DFT results

* orthorhombic Bi2GeO5(100)/TiO2(112) [I41/amd]: r²SCAN+rVV10 interfacial work of separation 1.31 J m⁻², shortest distance across the interface 2.08 Å, interface dipole potential -0.800 eV
* CrB-type TaB(010)/zinc-blende BeTe(110): r²SCAN+rVV10 (remark: this method failed a lab check: work of separation) interfacial work of separation 2.53 J m⁻²
* L21 Co2FeAl(100)/tetragonal LaOCl(001): r²SCAN+rVV10 (remark: this method failed a lab check: work of separation) interfacial work of separation 0.630 J m⁻²
* cubic SrF2(111)/trigonal MgI2(0001): r²SCAN+rVV10 interfacial work of separation 0.231 J m⁻², shortest distance across the interface 3.63 Å, interface dipole potential 0.200 eV